Computed values

Zr$_{2}$Nb$_{3}$C$_{2}$N$_{3}$ [No. 160], at 12 GPa by AM05 → N(E) within ~0.2 eV of E$_{F}$ 0.317 states/eV per atom
CuO [No. 131], +1.5% uniaxial strain along [001], other dimensions held by PET-OMAD-S (machine-learned potential) → strain energy 2.511 meV atom⁻¹, uniaxial normal stress (compression negative) 4.960 GPa
Cd$_{4}$SeTe$_{3}$ [No. 8], Cm order with 46% unlike pairs by PET-OMat-S (machine-learned potential) → energy measured from that of the Cm ordering with an unlike-pair fraction of 42% -2.037 meV atom⁻¹
CaNiCl$_{5}$ [No. 15] by DFT-PBE → net magnetic moment μ 0.04 μ_B/atom
B2 CoAl, -1% biaxial strain in the (001) plane by DFT (LDA) → N(E) within ~0.2 eV of E$_{F}$ 0.398 states/eV per atom, mean magnitude of the group velocity on the Fermi surface 3.412 10⁵ m/s, strain energy 2.475 meV atom⁻¹, ⟨σ$_{∥}$⟩ (tension positive) -3.540 GPa
Hf$_{2}$Zr$_{2}$TiN$_{5}$ [No. 71], -1% biaxial strain in the (010) plane by DFT-PBEsol → length of lattice vector a 3.129 Å, b lattice parameter 4.495 Å, unit cell dimension c 15.66 Å, volumetric mass density 9.913 g/cm^3, mean NN distance 2.195 Å, shortest Ti nearest-neighbour distance 2.176 Å
Sc$_{3}$C$_{2}$I [No. 164] by WC → calculated smallest direct gap 0.540 eV
Mg2TiGeO6 [R3], -2.4% biaxial strain in the (10-10) plane by AM05 → calculated energy band gap 3.22 eV
Pb$_{2}$Ag$_{2}$CTe [No. 187] by DFT-PBEsol → volumetric mass density 9.221 g/cm^3, mean NN distance 2.689 Å, length of lattice vector a 4.371 Å, unit cell dimension c 8.377 Å, mean Pb-site bond distance (CN = 13) 3.298 Å
Al$_{3}$P$_{2}$As [No. 156] by MS2 → effective mass of electrons 0.33 mₑ
CdGeAs2 [Amm2], +1% biaxial strain in the (001) plane by SevenNet-0 (machine-learned potential) → average volume per atom 26.9 Å3/atom
HfVN$_{2}$ [No. 40] by vdW-DF2 (remark: doubtful: it includes the strain energy of another functional's geometry) → ΔE vs. P-6m2 order -75.13 meV atom⁻¹